DFT results

fluorite-type Sn2Pt (Fm-3m) / DFT (PBEsol) / heat of formation -0.48 eV/atom
MgZn4SSe4 (I-4m2) / MS1 (remark: doubtful: it includes the strain energy of another functional's geometry) / heat of formation -0.83 eV/atom
YHfAg4 (Cmmm) / r2SCAN-L (remark: doubtful: it includes the strain energy of another functional's geometry) / heat of formation -0.10 eV/atom
HgTl2SiSe4 (I-42m) / PET-OMAD-S (machine-learned potential) / heat of formation -0.26 eV/atom
SnNbHf (I4/mmm) / DFT (PBEsol) / heat of formation -0.35 eV/atom
In4Ag2Ti (P4/mmm) / r2SCAN meta-GGA / heat of formation -0.10 eV/atom
ordered Cd0.5Zn0.5SiSb1.5P0.5 (P1) / r2SCAN+SOC / heat of formation -0.05 eV/atom
W3NbC4 (Amm2) / DFT-LDA / heat of formation -0.23 eV/atom
AuIn4Sb5 (Imm2) / BEEF-vdW / heat of formation -0.02 eV/atom
In3Al2As4Sb (R3m) / DFT (PBEsol) / heat of formation -0.21 eV/atom
Hf5Ti2C7 (R3m) / PET-OMat-S+D3(BJ) (machine-learned potential) / heat of formation -0.31 eV/atom
ordered Pd3In1.5Ga0.5Ti (Cmmm) / DFT (PBEsol) / heat of formation -0.60 eV/atom
MoNbTa (I4/mmm) / DFT (PBEsol) / heat of formation -0.07 eV/atom
ordered K0.5Na0.5AlSi (P4mm) / HSE06 hybrid DFT (remark: doubtful: it includes the strain energy of another functional's geometry) / heat of formation -0.10 eV/atom
GaSiP (R3m) / r2SCAN meta-GGA / heat of formation -0.32 eV/atom
Ti4SiCN2 (Pmm2) / HSE06 hybrid DFT / heat of formation -0.85 eV/atom
Pb3SeO4I2 (Amm2) / DFT-LDA (remark: doubtful: it includes the strain energy of another functional's geometry) / heat of formation -1.22 eV/atom
Mg2Si (P63/mmc) / DFT (PBEsol) / heat of formation 0.11 eV/atom [measured: Mg2Si (cubic, Fm-3m): formation enthalpy -63.59 kJ/mol]
MoAg3 (Pmmm) / DFT-LDA (remark: doubtful: it includes the strain energy of another functional's geometry) / heat of formation 0.45 eV/atom
Y3N2 (R-3m) / rVV10 / heat of formation -1.42 eV/atom
Al4TaY (F-43m) / DFT (PBEsol) / heat of formation -0.31 eV/atom
Zn3Ca2Sr (P4/mmm) / r2SCAN+SOC / heat of formation -0.20 eV/atom
TiNbGa2 (P4/mmm) / r2SCAN+D3(BJ) / heat of formation -0.47 eV/atom
Pb7Y4Ge (Cm) / r2SCAN meta-GGA / heat of formation -0.51 eV/atom
SnCuSeS2 (C2/m) / DFT-LDA (remark: doubtful: it includes the strain energy of another functional's geometry) / heat of formation -0.25 eV/atom
Sc2Se3 (P21/m) / DFT-LDA (remark: doubtful: it includes the strain energy of another functional's geometry) / heat of formation -1.69 eV/atom
Zn4Se3SF4 (P1) / r2SCAN+D3(BJ) (remark: doubtful: it includes the strain energy of another functional's geometry) / heat of formation -1.45 eV/atom
Fr2KLaI6 (Fm-3m) / SG4 / heat of formation -1.57 eV/atom
Pt2Ta (Cmcm) / optPBE-vdW / heat of formation -0.75 eV/atom
Pb2SbAsO4I2 (Amm2) / MACE-MPA-0+D3(BJ) (machine-learned potential) / heat of formation -1.29 eV/atom
LuCoZn (Imma) / r2SCAN meta-GGA / heat of formation -0.21 eV/atom
CdAgSr2 (Amm2) / r2SCAN meta-GGA / heat of formation -0.30 eV/atom